Calculated properties

Q: What does DFT (r2SCAN) give for the (121) surface of orthorhombic Sn$_4$Ag$_4$Y$_3$ [Immm, #71] (Ag termination above Sn)?
A: The mean in-plane tensile surface stress is 1.2 N/m.

Task: estimate the DFT (r2SCAN) result for beta-berlinite (AlPO$_4$).
Answer: closest P–O contact distance 1.52 Å and closest Al–O contact distance 1.73 Å

Q: What does hybrid DFT (HSE06) give for a randomly substituted solid solution of Sc$_{0.631}$Y$_{0.369}$N [Fm-3m, #225]?
A: The calculated electronic band gap is 1.02 eV.

Task: estimate the DFT (r2SCAN) result for a self-trapped electron in In3(PO4)2 [I-43d].
Answer: self-trapping energy E$_{ST}$ 0.73 eV, E$_c$ − E$_t$ 1.77 eV and strain energy of the distorted lattice 1.04 eV

Q: What does r2SCAN with HSE06 band edges give for a H$_{i}$ center in tetragonal Ge$_3$O$_4$ [P4$_2$/mbc, #135]?
A: The full width at half maximum of the emission band at 300 K for electron capture at charge 0 is 0.64 eV.

Task: estimate the DFT (r2SCAN) result for a neutral Va$_{O}$ center in columbite-type Nb$_2$MgO$_6$ (site 8d at 0.1 0.39 0.07, O-rich).
Answer: energy of formation with atoms fixed at their unrelaxed positions 6.26 eV and ΔM$_{net}$ 0.0 μ_B

Task: estimate the DFT (r2SCAN) result for the (0001) surface of NiAs-type FeSb [P6$_3$/mmc, #194] (a half layer of Fe termination above Sb).
Answer: vacuum work function 3.87 eV

Task: estimate the r2SCAN with HSE06 band edges result for a Va$_{Al}$ center in orthorhombic Al$_2$MgS$_4$ [Pnma, #62] (site 4a at 0 0 0).
Answer: number of unpaired spins in charge state -1 0.00, number of unpaired spins in charge state -2 1 and number of unpaired spins in charge state -3 0.00

Task: estimate the hybrid DFT (HSE06) result for the Va$_{Zr}$–H$_{i}$ complex in monoclinic ZrHfO$_4$ [Pc, #7] (an ordered alloy) (remark: v_Zr–H_i(-5) may not be converged; shallow levels aren't counted).
Answer: lowest stable net charge -5 e

Task: estimate the hybrid DFT (HSE06) result for the (100) surface of orthorhombic K$_2$SrCuN$_6$O$_{12}$ [Fmmm, #69] (N termination above K$_2$O$_4$, from the bulk band edges).
Answer: ionization potential (IP) 6.31 eV

Q: What does r2SCAN with HSE06 band edges give for a W$_{Zn}$ center in orthorhombic WZn$_3$N$_4$ [Pmn2$_1$, #31] (site 4b at 0.25 0.33 0.5, in equilibrium with the phases into which the crystal would decompose)?
A: The E$_{form}$ at the VBM (q = -2) is 9.70 eV, the E$_{form}$ at the VBM (q = -3) is 13.77 eV and the E$_{form}$ at the VBM (q = -4) is 18.06 eV.

Task: estimate the DFT (r2SCAN) result for the (100) surface of tetragonal Zr$_4$GeP [P4/mcc, #124] (a half layer of P termination above Zr).
Answer: mean in-plane tensile surface stress 1.0 N/m